Computed values

Formula, Symmetry, Functional, Atomic volume [Å³ per atom]
Nb2CoIr, #31, PBEsol, 15
Mg3S2Se, #9, HSE06, 24
Al8C2S7O, Cm, r2SCAN, 19
MnFe4Ge3, Im-3m, rVV10, 12
Mg2Pd3Zn, P4/mmm, r2SCAN, 15
Pb3Zr2SnO9, #8, MACE-MPA-0 (machine-learned potential), 15
Sc2In2GaN5, #71, r2SCAN, 12
ScCr5, #12, r2SCAN+rVV10, 13